NaRb$_2$P (P6$_3$/mmc), neutral missing P atom, 32-atom supercell, referenced to the pure elements | LDA (remark: doubtful: it includes the strain energy of another functional's geometry) | defect formation energy 2.81 eV